DFT results

Task: estimate the DFT-r2SCAN result for the (11-20) surface of CdHgSeTe in P3m1 (9.1 Å film).
Answer: ionization energy 5.69 eV